DFT results

Formula, Space group, System, Functional, Result
wurtzite gallium nitride, P6₃mc, "Ga-site Be (Be_Ga), defect charge 0, electron spin 1/2, point symmetry close to C_3v", DFT-HSE06, net spin on all the Be atoms 0.01 electrons; net spin on all the Ga atoms -0.01 electrons; net spin on all the N atoms 1.01 electrons
cubic diamond (carbon), -, "Ge–Be complex (Ge_C–Be_C), defect charge -1, electron spin 1/2, point symmetry close to C_3v", r²SCAN on HSE06 geometries, net spin on all the Be atoms 0.20 electrons; net spin on all the C atoms 0.53 electrons; net spin on all the Ge atoms 0.27 electrons